LAK on r²SCAN geometries run on amorphous InGaZnO4 with a low mass density of 5.24 g cm⁻³, O atom (bonded to 2 Ga and 1 Zn at 1.83 to 1.94 Å), pristine structure from quench run 4 (remark: such values missed their lab check; a learned potential made the glass) finished: ¹⁷O NMR quadrupolar coupling parameter C_Q = 4.50 MHz